At the r²SCAN level, a Zn atom (bonded to 6 O; 3.46 Å from the defect) at an O vacancy (charge 0; the missing O was bonded to 2 In and 2 Ga; nearest metals In at 1.6 Å, Ga at 2.0 Å, Ga at 2.4 Å, In at 2.6 Å and Zn at 2.9 Å) in InGaZnO4 (amorphous) (remark: such values missed their lab check; a learned potential made the glass) shows a nuclear quadrupole coupling constant C_Q of ⁶⁷Zn of -12.5 MHz and a η (EFG) of 0.70.